First-principles data

Si dangling bond (backed by two Si and one O) with Sb in place of the Si near the interface of SiO2 on Si0.75Ge0.25(001) strained to Si, 0.8 Å deep in Si0.75Ge0.25, measured from interface 2
functional: HSE06 hybrid DFT
remark: one site in one model; shallow levels aren't counted
stable charge state for EF from EV to EC in Si0.75Ge0.25: 0.00 e